DFT results

Task: estimate the r2SCAN meta-GGA result for orthorhombic La2AgC [No. 63].
Answer: electronic DOS at the Fermi energy 0.55 per eV per atom

Q: What does r2SCAN meta-GGA give for TiMo [Amm2]?
A: The electronic DOS at the Fermi energy is 0.95 per eV per atom.

Task: estimate the r2SCAN meta-GGA result for tetragonal Hf2Pd2Al [No. 127].
Answer: electronic DOS at the Fermi energy 0.52 per eV per atom

Task: estimate the r2SCAN+rVV10 result for rhombohedral K3Sc3CrTe8 [No. 166].
Answer: electronic DOS at the Fermi energy 0.15 per eV per atom

Q: What does r2SCAN+rVV10 give for orthorhombic Y3Sb2Se [No. 71]?
A: The electronic DOS at the Fermi energy is 0.28 per eV per atom.

Task: estimate the r2SCAN meta-GGA result for tetragonal Zr4RuRh3 [No. 123].
Answer: electronic DOS at the Fermi energy 0.83 per eV per atom

Q: What does r2SCAN meta-GGA give for ScRuAl [I4mm]?
A: The electronic DOS at the Fermi energy is 0.048 per eV per atom.

Q: What does r2SCAN+U give for Ce3UO8 [R-3m]?
A: The electronic DOS at the Fermi energy is 0.44 per eV per atom.